We ran r2SCAN meta-GGA on Pd2Ti5Ca (P4/mmm) and found that its magnetic moment per atom is 0.0 μ_B/atom.

When Zn2BaLi7 (R3m) is calculated with r2SCAN meta-GGA, the magnetic moment per atom is 0.0 μ_B/atom.

We ran r2SCAN meta-GGA on Ga2Ni2CoGe (Cmmm) and found that its magnetic moment per atom is 0.0 μ_B/atom.

When FeTiGe (F-43m) is calculated with r2SCAN meta-GGA (remark: the magnetic order is undecided), the magnetic moment per atom is 0.0 μ_B/atom.

We ran r2SCAN+rVV10 on NaLi2PH2 (Pmc21) and found that its magnetic moment per atom is 0.0 μ_B/atom.

We ran r2SCAN+rVV10 on In4BaTe (Cmcm) and found that its magnetic moment per atom is 0.0 μ_B/atom.

We ran r2SCAN meta-GGA on KNbMoN4 (I-4) and found that its magnetic moment per atom is 0.0 μ_B/atom.

We ran DFT (PBE) on GaIrSc (Pnma) and found that its magnetic moment per atom is 0.0 μ_B/atom.

We ran r2SCAN meta-GGA on BiPb3Ni4Zr4 (I-42m) and found that its magnetic moment per atom is 0.0 μ_B/atom.

When Sr2Hf(CN2)4 (Pmna) is calculated with r2SCAN meta-GGA, the magnetic moment per atom is 0.0 μ_B/atom.

We ran r2SCAN meta-GGA on IrNiLuB2 (I-4m2) and found that its magnetic moment per atom is 0.0 μ_B/atom.

We ran r2SCAN meta-GGA on K2ThO3 (C2/c) and found that its magnetic moment per atom is 0.0 μ_B/atom.

When zinc cyanamide (ZnCN2) (C2/c) is calculated with r2SCAN+D4, the magnetic moment per atom is 0.0 μ_B/atom.

When HgZrAs2O8 (C2/m) is calculated with r2SCAN meta-GGA, the magnetic moment per atom is 0.0 μ_B/atom.

We ran r2SCAN+rVV10 on KSb5S8 (Pc) and found that its magnetic moment per atom is 0.0 μ_B/atom.

When Ca2AuSiI (R3m) is calculated with r2SCAN meta-GGA, the magnetic moment per atom is 0.0 μ_B/atom.

We ran HSE06 hybrid DFT on CuBaSbSe3 (Cc) and found that its magnetic moment per atom is 0.0 μ_B/atom.

We ran r2SCAN+rVV10 on LiBaInAs2 (P21/c) and found that its magnetic moment per atom is 0.0 μ_B/atom.

When TlSbS2 (P4122) is calculated with HSE06 hybrid DFT, the magnetic moment per atom is 0.0 μ_B/atom.

We ran r2SCAN meta-GGA on RuBa2H6 (Fm-3m) and found that its magnetic moment per atom is 0.0 μ_B/atom.

We ran r2SCAN meta-GGA on KIn(CO3)2 (R-3) and found that its magnetic moment per atom is 0.0 μ_B/atom.

We ran r2SCAN meta-GGA on FePd5CuIn (P4/mmm) and found that its magnetic moment per atom is 0.5 μ_B/atom.

When KNa(CN)2 (R-3m) is calculated with r2SCAN+rVV10, the magnetic moment per atom is 0.0 μ_B/atom.

When PtNi2Ge (I4/mcm) is calculated with DFT (PBE), the magnetic moment per atom is 0.0 μ_B/atom.